Sn2PbMg2Se2Te3 (space group Immm) / B1WC (remark: doubtful: it includes the strain energy of another functional's geometry) / enthalpy of mixing ΔH_mix from the Immm end members Pb3Mg2Se2Te3 and Sn3Mg2Se2Te3: 1.020 meV per atom
orthorhombic SnPb2Mg2Se2Te3 (space group Imm2) / DFT (PBEsol) (remark: doubtful: the cell and its end members may not have kept one structure) / enthalpy of mixing ΔH_mix from the Immm end members Pb3Mg2Se2Te3 and Sn3Mg2Se2Te3: 0.844 meV per atom